Computed values

r²SCAN gives the Ag-Zn-Ga compound Ag2Zn2Ga (space group No. 15) a (ρλ)_max (worst transport axis) of 12.0 ×10⁻¹⁶ Ω m². r²SCAN predicts that the Hf-Pt compound HfPt8 (space group No. 139) has a (ρλ)_max (worst transport axis) of 8.18 ×10⁻¹⁶ Ω m². r²SCAN predicts that LiY2AlO (space group P4/mmm) has a (ρλ)_max (worst transport axis) of 76.0 ×10⁻¹⁶ Ω m². r²SCAN predicts that Rb2Na(CO3)2 (space group No. 166) has a (ρλ)_max (worst transport axis) of 194 ×10⁻¹⁶ Ω m² and a spin polarization of the current of -100 %. r²SCAN gives the La-Mg-Sn compound LaMg5Sn2 (space group No. 71) a (ρλ)_max (worst transport axis) of 54.0 ×10⁻¹⁶ Ω m². r²SCAN predicts that RhAu2Zn2 (space group Cmmm) has a (ρλ)_max (worst transport axis) of 15.2 ×10⁻¹⁶ Ω m². r²SCAN predicts that the V-Mn-Rh compound V4Mn3Rh (space group No. 123) has a (ρλ)_max (worst transport axis) of 11.7 ×10⁻¹⁶ Ω m² and a spin polarization of the current of -65 %. r²SCAN predicts that the Ba-Al-Sn compound BaAlSn3 (space group No. 107) has a (ρλ)_max (worst transport axis) of 145 ×10⁻¹⁶ Ω m². r²SCAN gives the Ta-Ir-Al compound TaIr4Al3 (space group No. 123) a (ρλ)_max (worst transport axis) of 18.4 ×10⁻¹⁶ Ω m². r²SCAN gives the Nb-Ru-Ga compound NbRuGa (space group No. 189) a (ρλ)_max (worst transport axis) of 34.0 ×10⁻¹⁶ Ω m². r²SCAN+rVV10 predicts that La6Ge2SiSe3 (space group No. 12) has a (ρλ)_max (worst transport axis) of 193 ×10⁻¹⁶ Ω m². r²SCAN predicts that Sr2Pd6SnB (space group R-3m) has a (ρλ)_max (worst transport axis) of 23.9 ×10⁻¹⁶ Ω m².